## AgNaSiF6 (P321)
r2SCAN meta-GGA results
cell volume per atom: 14 A^3/atom

## LaMgNiN3 (Cm)
r2SCAN meta-GGA results
cell volume per atom: 15 A^3/atom

## BaSiBi2 (P2_1)
r2SCAN meta-GGA results
cell volume per atom: 34 A^3/atom

## AgGa2As (I4/mcm)
r2SCAN+rVV10 results
cell volume per atom: 18 A^3/atom

## BiNi2Mg (P-4)
r2SCAN+rVV10 results
cell volume per atom: 17 A^3/atom

## TiRu3O6 (P-1)
r2SCAN+U results
cell volume per atom: 11 A^3/atom

## PtMgLa2Se5 (I4/mcm)
r2SCAN+rVV10 results
cell volume per atom: 26 A^3/atom

## SrMn2PtTe6 (C2/m)
r2SCAN meta-GGA results
cell volume per atom: 28 A^3/atom